Task: estimate the r2SCAN result for an O atom (bonded to 3 In and 1 Ga; to 2 In and 1 Ga without the defect; 3.98 Å from the defect) at an O vacancy (charge +2; the missing O was bonded to 1 Ga and 2 Zn; nearest metals Zn at 2.2 Å, Ga at 2.5 Å, Zn at 2.8 Å, Ga at 3.1 Å and Ga at 3.5 Å) in non-crystalline InGaZnO4 (remark: such values missed their lab check; a learned potential made the glass).
Answer: C_Q (e²qQ/h) of ¹⁷O 2.44 MHz and electric-field-gradient (EFG) asymmetry η 0.13